Simulation summary

tetragonal Mg₂ZnV₂O₈ (space group I4̄) (temperature: 200) was studied in Boltzmann equation in the hybrid HSE06, where its mean phonon thermal conductivity at 200 K from Boltzmann transport with the HSE06 hybrid functional equals 1.37 W/(m K), its LTC in the most thermally resistive direction at 200 K from the phonon Boltzmann equation at the HSE06 level equals 0.93 W/(m K), its highest-to-lowest directional ratio of lattice thermal conductivity κ_l at 200 K obtained by solving the BTE with HSE06 equals 1.71, its mean ratio of phonon linewidth to phonon frequency at 200 K from the Boltzmann equation with HSE06 force constants equals 3.45 % and its off-diagonal share of the lattice thermal conductivity at 200 K in an HSE06 BTE calculation equals 48.95 %.